InGaZnO4 quenched into the amorphous state at 270 K ps⁻¹, Ga atom (neighbours O at 1.86, 1.86, 1.88, 2.09 and 2.14 Å; nearest metal Ga at 3.22 Å; 6.81 Å from the defect) at an O vacancy holding one H (charge 0; as H on metal; the missing O was bonded to 1 In and 2 Ga; nearest metals Ga at 1.7 Å, Ga at 1.7 Å, Zn at 2.9 Å, In at 3.4 Å and Zn at 3.5 Å) | HSE06 on r2SCAN geometries (remark: a learned potential made the glass; this form is never the stable one in HSE06) | net s spin on the atom (in its PAW sphere): 0.003 electrons | net p spin on the atom (in its PAW sphere): 0.003 electrons | net d spin on the atom (in its PAW sphere): 0.001 electrons
sapphire (alumina), C_O-Hf_Al complex, q = 0, S = 1/2, approximately C1 symmetry | PBEsol on HSE06 geometries | net spin on all the Al atoms: 0.03 electrons | net spin on all the C atoms: 0.70 electrons | net spin on all the Hf atoms: 0.07 electrons | net spin on all the O atoms: 0.20 electrons